5-coordinated surface site of ScF₃ (100), top Sc atom (originally bonded to 5 F) carrying 3 dmae (the surface has 3 F fewer; dmae = 2-dimethylaminoethoxide), simulation cell with a 1.62 nm² cross-section parallel to the surface
functional: r²SCAN+rVV10
remark: crowded by its periodic images; includes a rearrangement of the surface
Bader atomic charge of Sc: 2.21 e
total ligand charge from Bader analysis: -1.78 e
outward displacement Δz of the scandium atom: 0.11 Å
bond length from the Sc atom to its nearest bonded surface atom: 2.02 Å
remaining back-bond count of the Sc atom to the surface: 3

cubic BAs, Sc_B
functional: DFT-r2SCAN
QTAIM charge of the Sc atom with the defect in the +2 charge state: 1.54 e
QTAIM charge of the Sc atom with the defect in the +1 charge state: 1.51 e
QTAIM charge of the Sc atom with the defect in the 0 charge state: 1.47 e